First-principles data

Formula & Space group & Case & Theory & Remark & Result \\
\hline
4H-SiC & - & substitutional gallium impurity at the carbon site (Ga$_{\mathrm{C}}$), hexagonal C position in the 4H lattice, charge q = +2, 3 unpaired e⁻, free-carrier scattering omitted, directional avg. & PBEsol (partly with r2SCAN force constants) + T-matrix and Boltzmann transport & the same calculation in r2SCAN missed its lab check on dopants that give free carriers; the defect's scattering is probably a little low; leaves out scattering by the defect's spin or reorientation; from a small supercell, whose images affect the defect strongly & lattice thermal conductivity at 300 K (1e17 defects/cm³) 420 W/(m K); lattice thermal conductivity at 300 K (1e18 defects/cm³) 390 W/(m K); lattice thermal conductivity at 300 K (1e19 defects/cm³) 303 W/(m K); lattice thermal conductivity at 300 K (1e20 defects/cm³) 155 W/(m K) \\
zinc-blende GaAs & F-43m & P on As's site, neutral, 1e20 defects/cm³ & r2SCAN + T-matrix and Boltzmann transport & this method missed its lab check & lattice thermal conductivity at 300 K (free paths limited by boundaries to 20 nm) 6.69 W/(m K); lattice thermal conductivity at 300 K (free paths limited by boundaries to 100 nm) 14.6 W/(m K); lattice thermal conductivity at 300 K (free paths limited by boundaries to 1000 nm) 27.1 W/(m K) \\
alpha-Ga$_2$O$_3$ & No. 167 & oxygen monovacancy (V_O), charge state 0, defect concentration 1×10²⁰ cm⁻³, orientational average & HSE06 (partly with r2SCAN force constants) + T-matrix and Boltzmann transport & the same calculation in r2SCAN missed its lab check; may not be converged in the phonon mesh; the change in the bonds probably reaches beyond the atoms calculated; a lower structure may have been missed; this charge state may not be the stable one & lattice thermal conductivity at 300 K (free paths limited by boundaries to 20 nm) 5.32 W/(m K); lattice thermal conductivity at 300 K (free paths limited by boundaries to 100 nm) 7.86 W/(m K); lattice thermal conductivity at 300 K (free paths limited by boundaries to 1000 nm) 10.9 W/(m K) \\
β-Si$_3$N$_4$ & No. 176 & iron interstitial defect (Fe$_{\mathrm{i}}$), charge state +1, 3 unpaired electrons, free-carrier scattering neglected, directionally averaged & PBEsol (partly with r2SCAN force constants) + T-matrix and Boltzmann transport & the same calculation in r2SCAN missed its lab check on dopants that give free carriers; the defect's scattering is probably a little low; leaves out scattering by the defect's spin or reorientation; this method makes the pure crystal's conductivity far too high & lattice thermal conductivity at 300 K (1e17 defects/cm³) 163 W/(m K); lattice thermal conductivity at 300 K (1e18 defects/cm³) 161 W/(m K); lattice thermal conductivity at 300 K (1e19 defects/cm³) 150 W/(m K); lattice thermal conductivity at 300 K (1e20 defects/cm³) 115 W/(m K); lattice thermal conductivity at 300 K (1e21 defects/cm³) 49.8 W/(m K) \\
zinc-blende InP & - & substitutional fluorine impurity at the phosphorus site (F$_{\mathrm{P}}$), neutral, F relaxed off-center, resembling a vacancy-interstitial pair & PBEsol (partly with r2SCAN force constants) + T-matrix and Boltzmann transport & the same calculation in r2SCAN missed its lab check; rough, as it's largely extrapolated to long waves; rough, as an atom is too loosely held to be harmonic & lattice thermal conductivity at 300 K (1e21 defects/cm³) 4.53 W/(m K) \\
c-BN & - & substitutional iron impurity at the boron site (Fe$_{\mathrm{B}}$), [defect] = 1×10²⁰ cm⁻³, q = +1, ignoring scattering from mobile carriers & PBEsol (partly with r2SCAN force constants) + T-matrix and Boltzmann transport & the same calculation in r2SCAN missed its lab check on dopants that give free carriers; from a small supercell, whose images affect the defect strongly & lattice thermal conductivity at 300 K (with only the defect's mass change) 391 W/(m K) \\
alpha-Ge & - & aluminum at a substitutional site (Al$_{\mathrm{Ge}}$), [defect] = 1×10²⁰ cm⁻³, q = -1, ignoring scattering from mobile carriers & r2SCAN + T-matrix and Boltzmann transport & this method missed its lab check on dopants that give free carriers & lattice thermal conductivity at 300 K (with only the defect's mass change) 54.4 W/(m K); lattice thermal conductivity at 300 K (with only the defect's force-constant change) 54.3 W/(m K) \\
zinc-blende Ge$_{0.5}$Si$_{0.5}$ & No. 216 & substitutional antimony impurity at the germanium site (Sb$_{\mathrm{Ge}}$), ordered model, q = +1, n$_{def}$ = 1×10²⁰ cm⁻³, without phonon-carrier scattering & PBEsol (partly with r2SCAN force constants) + T-matrix and Boltzmann transport & the same calculation in r2SCAN missed its lab check on dopants that give free carriers; the real, disordered material conducts heat much less well & lattice thermal conductivity at 300 K (free paths limited by boundaries to 20 nm) 8.37 W/(m K); lattice thermal conductivity at 300 K (free paths limited by boundaries to 100 nm) 19.0 W/(m K); lattice thermal conductivity at 300 K (free paths limited by boundaries to 1000 nm) 37.8 W/(m K) \\
hexagonal GaN & - & substitutional mercury impurity at the gallium site (Hg$_{\mathrm{Ga}}$), defects of charge -1 at 1×10²⁰ cm⁻³, no scattering by free electrons or holes, mean over crystal directions & PBEsol (partly with r2SCAN force constants) + T-matrix and Boltzmann transport & the same calculation in r2SCAN missed its lab check on dopants that give free carriers; from a small supercell, whose images affect the defect strongly & lattice thermal conductivity at 300 K (with only the defect's mass change) 103 W/(m K) \\
rutile SnO2 & P42/mnm & Na on Sn's site, charge -3, no free-carrier scattering, 1e20 defects/cm³, averaged over directions & r2SCAN + T-matrix and Boltzmann transport & this method missed its lab check on dopants that give free carriers; the defect's scattering is probably a little low; the change in the bonds probably reaches beyond the atoms calculated & lattice thermal conductivity at 300 K (with only the defect's force-constant change) 30.6 W/(m K) \\
C & Fd-3m & Li on C's site, charge +1, 2 unpaired electrons, Li relaxed off the site, no free-carrier scattering, 1e20 defects/cm³ & HSE06 (partly with r2SCAN force constants) + T-matrix and Boltzmann transport & the same calculation in r2SCAN missed its lab check on dopants that give free carriers; leaves out scattering by the defect's spin or reorientation; from a small supercell, whose images affect the defect strongly; rough, as a distortion around the defect is nearly unstable & lattice thermal conductivity at 300 K (with only the defect's mass change) 2240 W/(m K); lattice thermal conductivity at 300 K (with only the defect's force-constant change) 679 W/(m K) \\
diamond cubic Si & Fd-3m & Mn on Si's site, neutral, 3 unpaired electrons, 1e20 defects/cm³ & r2SCAN + T-matrix and Boltzmann transport & this method missed its lab check; leaves out scattering by the defect's spin or reorientation; rough, as its electronic state depends on the k-points; sensitive to a small gap between the defect's levels & lattice thermal conductivity at 300 K (with only the defect's mass change) 126 W/(m K); lattice thermal conductivity at 300 K (with only the defect's force-constant change) 41.7 W/(m K) \\